Simulation summary

HfBa4O6 (R-3c) by HSE => calculated band gap 4.51 eV